Computed values

hybrid DFT (HSE06) gives Na2TiMoO6 (R3) a calculated smallest direct gap of 4.75 eV, a mass per unit volume of 3.89 g/cm³ and an energy above the convex hull of competing phases of 52 meV atom⁻¹.
DFT (r2SCAN) predicts that LiAu4 (I4/m) has a magnetization M of 0.00 Bohr magnetons per atom.